First-principles data

compound & case & method & mean Bader charge of added Br bonded to 2 Sr [e] & average Br–Sr distance for added Br with 2 bonded Sr neighbours [Å] \\
\hline
a rearranged form of hydroxylated tetragonal SrTiO3(001), SrO-ended, with OH that bridge two Sr and lattice OH, after replacing 1.7 OH per nm² by Br & 1.21 nm² cell & r2SCAN+rVV10 & -0.79 & 3.129 \\